| formula | case | functional | remark | total electron ionization cross section at 10 eV [Å²] | total electron ionization cross section at 12 eV [Å²] | total electron ionization cross section at 15 eV [Å²] | total electron ionization cross section at 20 eV [Å²] | total electron ionization cross section at 30 eV [Å²] | total electron ionization cross section at 50 eV [Å²] |
|---|---|---|---|---|---|---|---|---|---|
| gaseous Ir(CO)2(NO) | name: dicarbonyl(nitrosyl)iridium | binary-encounter-Bethe (BEB) theory on Hartree-Fock orbitals with an ωB97M-V threshold | not checked against measurements; Hartree-Fock's electronic state may differ from DFT's | 0.140 | 0.763 | 2.05 | 4.01 | 7.97 | 11.7 |
| gaseous RhH(CO)4 | name: tetracarbonylhydridorhodium | binary-encounter-Bethe (BEB) theory on Hartree-Fock orbitals with an ωB97M-V threshold | not checked against measurements; Hartree-Fock's electronic state may differ from DFT's | 0.258 | 0.728 | 1.74 | 3.83 | 8.65 | 13.3 |
| gaseous PbS | name: lead monosulfide | binary-encounter-Bethe (BEB) theory on Hartree-Fock orbitals with an ωB97M-V threshold | not checked against measurements; too low, as an outer core shell is left out | 0.665 | 2.15 | 3.98 | 6.20 | 8.43 | 9.34 |
| gaseous MoCl4(NCMe)2 | name: bis(acetonitrile)tetrachloromolybdenum | binary-encounter-Bethe (BEB) theory on Hartree-Fock orbitals with an ωB97M-V threshold | not checked against measurements; its ionization threshold is unsure; Hartree-Fock's electronic state may differ from DFT's | 0.259 | 1.38 | 4.96 | 11.5 | 20.8 | 28.3 |